Simulation summary

crystal; system; method; remark; result
an extra Br atom in amorphous MoN; in one cell, at the most stable site, with nearby atoms Mo 2.63, Mo 2.63, Mo 2.72, N 2.98, N 3.00 Å away; DFT-r2SCAN; "a most stable site has a host atom moved to another place, and a lower one may have been missed; a learned potential made the glass"; "Br vibrational frequency (frozen host, lowest of three modes) 109 cm⁻¹; median of the three bromine vibration frequencies in the frozen-host approximation 135 cm⁻¹; ω_max of the three Br vibrational modes in the frozen-host approximation 203 cm⁻¹"
Si(100)-2×1 with the dangling bond of every dimer atom saturated by one H; etch step (*Si)2(*SiH)Si• + PF5(g) → (*Si)2(*SiH)SiF + PF4(g) (the dangling bond taking F from PF5), 1.18 nm² slab model; r²SCAN+rVV10; -; zero-point energy correction to the adsorption energy prior to reaction -0.01 eV
interstitial Sc atom in organosilicate glass (SiCOH) with CH3:Si = 1:1; averaged over cells with only the lowest-energy site of each counted; r²SCAN+rVV10 on r²SCAN geometries; "not checked against measurements; the glass is a bond-switching model"; "(+2/+1) thermodynamic transition level above the valence band edge 1.62 eV; (+1/0) thermodynamic transition level above the valence band edge 4.59 eV"
a-In-Zn-O (cation ratio In:Zn = 1:1); O atom (bonded to 2 In and 1 Zn at 1.88 to 2.10 Å), defect-free, melt-quenched sample 6; r²SCAN with semicore states; "such values missed their lab check; a learned potential made the glass"; nuclear quadrupole coupling constant C_Q of ¹⁷O 4.02 MHz